First-principles data

NiCaPN (No. 129); phonons alone in r²SCAN, at 300 K; electron mean free path λ at 300 K (r2SCAN): 6.1 nm
NbTiLaO$_6$ (No. 19); DFT-r2SCAN; average volume per atom: 12.6 Å3/atom